formula, symmetry, system, theory, remark, result
AlIr, Pm-3m, substitutional Rh on the Al site, r2SCAN, -, q_Bader(Rh) -0.21 e; local magnetic moment on Rh 0.31 Bohr magnetons; relaxation volume ΔV_rel 2.8 Å^3; d_min(Rh-Ir) 2.66 angstrom; d_min(Rh-Al) 2.94 angstrom
bare Rh(111), -, "surface Rh atom (bonded to H and 9 Rh; level with the adsorbate-free surface's top heavy atom; one of 2 alike) beside the adsorbed product of the step NH3 → NH2* + H* (NH3 dissociates at a bond to H), coverage 1.01 per nm²", r2SCAN on r2SCAN+rVV10 geometries, the product may have lower forms, Bader atomic charge q(Rh) in the electronic ground state -0.01 e; atoms-in-molecules (AIM) charge on Rh with the core vacancy present and its charge counted -0.13 e
additional rhodium atom in the amorphous Al3O3N matrix, -, "charge 0, mean over cells' lowest sites", r2SCAN, a learned potential made the glass, QTAIM charge of Rh -0.29 e; total spin magnetic moment 1 Bohr magnetons